ferroelectric orthorhombic hafnia, Al_Hf, charge 0, spin 1/2, about C1 symmetry, nucleus: Hf with 7 O at 2.01 to 2.44 Å, 2.44 Å from the atom with the most spin by DFT-HSE06 (remark: a lower, rearranged state exists; the electron may be partly the host's own; the isotropic part lacks core polarization) -> hafnium-177 hyperfine interaction tensor eigenvalue closest to zero -9.56 MHz, principal component of A(¹⁷⁷Hf) with the second-largest magnitude -10.1 MHz, ¹⁷⁷Hf principal hyperfine coupling constant (largest in magnitude) -10.7 MHz